DFT results

At the revTPSS level, Co3NiGeSi3 (R3, no. 146) ((0001) in-plane biaxial strain of +1%) shows a calculated band gap of 0.00 eV.

According to PW91, CdCuSSe (R3m, no. 160) (lattice fixed to that of CdMnSSe) has a calculated band gap of 0.00 eV.

At the PBE+D3(BJ) level, InGaS2 (R3m, no. 160) shows a calculated band gap of 0.93 eV.

At the HSE03 level, Sb2AlP2As (P3m1, no. 156) shows a calculated band gap of 0.57 eV.